Calculated properties

Compound, Space group, Case, Method, Result
SrHgPBr, "Pmm2, #25", "ε_[010] = +1%, uniaxial", PBE+D3(BJ), "energy relative to the unstrained cell 0.441 meV/atom; uniaxial stress, positive in tension 0.490 GPa"
CdHg2Te3, Imm2, -2% biaxial strain in the (010) plane, PET-OMat-S (machine-learned potential), "energy relative to the unstrained cell 5.376 meV/atom; mean in-plane stress, positive in tension -1.195 GPa"
Sc2GaN3, "I4/mmm, #139", "ε_[001] = -3.6%, uniaxial", DFT (r2SCAN), "energy relative to the unstrained cell 14.80 meV/atom; uniaxial stress, positive in tension -12.49 GPa"
ordered Zr0.25Ti0.75O2, "P-4m2, #115", -1.2% biaxial strain parallel to (110), PET-OMAD-S (machine-learned potential), "energy relative to the unstrained cell 2.155 meV/atom; mean in-plane stress, positive in tension -2.397 GPa"
titanium dioxide, "P3221, #154", -2.4% biaxial strain parallel to (11-20), Buckingham (force field), "energy relative to the unstrained cell 4.218 meV/atom; mean in-plane stress, positive in tension -1.260 GPa"
InGaO3, "R-3, #148", "ε_[0001] = +0.8%, uniaxial", SevenNet-0 (machine-learned potential), "energy relative to the unstrained cell 0.420 meV/atom; uniaxial stress, positive in tension 1.454 GPa"
ordered Sn0.5Ge1.5SiN4, "Pm, #6", "+1.5% uniaxial deformation along [100], cell otherwise fixed", MACE-MPA-0 (machine-learned potential), "energy relative to the unstrained cell 1.727 meV/atom; uniaxial stress, positive in tension 3.071 GPa"
Hf3Se5Te, -, "two-dimensional structure, +1.6% uniaxial strain along the shortest lattice vector, other dimensions fixed", DFT-PBE, "energy relative to the unstrained cell 2.077 meV/atom; uniaxial stress, positive in tension 1.013 N/m"
ordered Ge0.5Sn0.5Si2N4, "P1, #1", "ε_[100] = +1.2%, uniaxial", SevenNet-l3i5 (machine-learned potential), "energy relative to the unstrained cell 1.702 meV/atom; uniaxial stress, positive in tension 4.109 GPa"
Zr3GeO8, "I-42m, #121", "ε_[100] = -1%, uniaxial", rigid-ion Morse (force field), "energy relative to the unstrained cell -24.44 meV/atom; uniaxial stress, positive in tension 5.983 GPa"
V2W2CN3, "Pmm2, #25", -1% biaxial strain parallel to (001), MACE-MPA-0 (machine-learned potential), "energy relative to the unstrained cell 4.127 meV/atom; mean in-plane stress, positive in tension -7.036 GPa"
Ta3Al5, "Pmmm, #47", +1% biaxial strain parallel to (001), PET-OMat-S (machine-learned potential), "energy relative to the unstrained cell 1.853 meV/atom; mean in-plane stress, positive in tension 1.777 GPa"
W3MoS2Se6, P3m1, "+2.4% uniaxial strain along [11-20], other dimensions held", PET-OMat-S+D3(BJ) (machine-learned potential), "energy relative to the unstrained cell 6.386 meV/atom; uniaxial stress, positive in tension 4.306 GPa"
HfPtSe4, "P2/m, #10", "+3% equibiaxial strain in (100), other strain components zero", rev-vdW-DF2, "energy relative to the unstrained cell 16.75 meV/atom; mean in-plane stress, positive in tension 3.573 GPa"
ordered CoGe0.5Si0.5, "P21, #4", "+2.4% uniaxial deformation along [001], cell otherwise fixed", DFT (r2SCAN), "energy relative to the unstrained cell 5.975 meV/atom; uniaxial stress, positive in tension 6.753 GPa"
GeSiN2O, "Cm, #8", -0.8% biaxial strain parallel to (100), PET-MAD-S 1.6+D3(BJ) (machine-learned potential), "energy relative to the unstrained cell 1.456 meV/atom; mean in-plane stress, positive in tension -2.285 GPa"